First-principles data

When O incorporated on the N sublattice (O_{N}) in Ba(N3)2 in P21/m, monoclinic (2e (0.78, 0.25, 0.58), μi from equilibrium with the host's decomposition phases) is calculated with r2SCAN with HSE06 band edges (remark: further charges may be stable), the formation energy at the VBM for charge state +1 is 0.89 eV, the formation energy at the VBM for charge state 0 is 2.83 eV and the formation energy at the VBM for charge state -1 is 5.61 eV.
We ran HSE06 hybrid DFT on a CdZn3O4(010) slab in Pmn21, orthorhombic (Zn2O2-terminated, with O beneath, from the bulk band edges) and found that its ionisation energy is 7.1 eV.